Simulation summary

Ti3MoRuCo in P4mm, +1% biaxial strain in the (001) plane by DFT (r2SCAN) → total magnetic moment per atom 0.08 μB/atom
manganese diselenide in Pa-3, spins alternating (001) planes by DFT (LDA) → total magnetic moment per atom 0.00 μB/atom; vs measured: MnSe2 (P-3m1): saturation moment per atom = 1.3 μB (monolayer, film, approximate, MBE-grown on GaSe-seeded GaAs)